First-principles data

BiPd2Lu5 (space group I4/mcm) | r2SCAN+rVV10 | spin polarisation of the current, negative for the minority spin: 0.0 % | root-mean-square Fermi velocity: 3.06 10⁵ m/s | lowest plasma frequency of any direction: 2.07 eV | resistivity times mean free path: 33.8 10⁻¹⁶ Ω m² | resistivity times mean free path, along the best axis: 29.2 10⁻¹⁶ Ω m² | resistivity times mean free path, along the worst axis: 36.6 10⁻¹⁶ Ω m²
CrB-type YGe | DFT-r2SCAN | spin polarisation of the current, negative for the minority spin: 0.0 %
Mo3Zr3GeP2 (space group P-62m) | DFT-r2SCAN | spin polarisation of the current, negative for the minority spin: 0.0 % | lowest plasma frequency of any direction: 1.88 eV | highest plasma frequency of any direction: 3.12 eV | resistivity times mean free path: 22.4 10⁻¹⁶ Ω m² | resistivity times mean free path, along the best axis: 12.9 10⁻¹⁶ Ω m² | resistivity times mean free path, along the worst axis: 35.6 10⁻¹⁶ Ω m²
ζ-Nb4C3 | r2SCAN+rVV10 | spin polarisation of the current, negative for the minority spin: 0.0 % | root-mean-square Fermi velocity: 4.79 10⁵ m/s | lowest plasma frequency of any direction: 2.47 eV | resistivity times mean free path: 20.4 10⁻¹⁶ Ω m² | resistivity times mean free path, along the best axis: 16.6 10⁻¹⁶ Ω m² | resistivity times mean free path, along the worst axis: 37.5 10⁻¹⁶ Ω m²
rock-salt TiN (space group Fm-3m) | DFT-r2SCAN | spin polarisation of the current, negative for the minority spin: 0.0 % | lowest plasma frequency of any direction: 7.86 eV | highest plasma frequency of any direction: 7.86 eV | resistivity times mean free path: 6.0 10⁻¹⁶ Ω m² | resistivity times mean free path, along the best axis: 6.0 10⁻¹⁶ Ω m² | resistivity times mean free path, along the worst axis: 6.0 10⁻¹⁶ Ω m²
NiPo2Cl (space group R-3m) | DFT-r2SCAN | spin polarisation of the current, negative for the minority spin: 0.0 %
Pd5ZnSe (space group P4/mmm) | r2SCAN+rVV10 | spin polarisation of the current, negative for the minority spin: 0.0 % | root-mean-square Fermi velocity: 4.72 10⁵ m/s | lowest plasma frequency of any direction: 2.60 eV | resistivity times mean free path: 29.4 10⁻¹⁶ Ω m² | resistivity times mean free path, along the best axis: 22.0 10⁻¹⁶ Ω m² | resistivity times mean free path, along the worst axis: 35.5 10⁻¹⁶ Ω m²
Ta2RhSe5 (space group Cmcm) | DFT-PBE | spin polarisation of the current, negative for the minority spin: 0.0 % | ratio of the highest to the middle plasma frequency: 2.2